Task: estimate the PBEsol on r2SCAN geometries result for diffusion of interstitial molybdenum in cubic RuSi (space group Pm-3m) (remark: not checked against measurements).
Answer: energy of the true interstitial above the lowest form, where it takes a host atom's site 0.83 eV

Q: What does DFT-r2SCAN give for diffusion of interstitial antimony in hexagonal NbN (space group P-6m2) (remark: not checked against measurements)?
A: The energy of the true interstitial above the lowest form, where it takes a host atom's site is 2.12 eV.